Simulation summary

| Compound | Symmetry | Method | Calculated onset above band gap [eV] | Onset of direct absorption at 10 per μm [eV] | Direct absorption at 589 nm [per μm] | Efficiency of an ideal solar cell 0.5 μm thick by direct absorption [%] |
|---|---|---|---|---|---|---|
| Ba11Ta6S26 | P1 | r2SCAN+rVV10 shifted to the HSE06 gap | 0.28 | 2.39 | 5.0 | 24.0 |